Calculated properties

STHs (O-O peroxide defect, q = +2) in a-In-Zn-O (In/Zn = 1/5), on atoms within a few Å of an O site at the top of the valence band, originally bonded to Zn at 1.93 Å, Zn at 1.94 Å, Zn at 1.97 Å, Zn at 2.49 Å; r2SCAN (remark: a learned potential made the glass; not checked against measurements, and a related check on crystals missed; one site in one model; the holes would rather be in the valence band); (+2/0) defect level below the bottom of the conduction band 1.08 eV; (+2/0) defect level above the top of the valence band -0.21 eV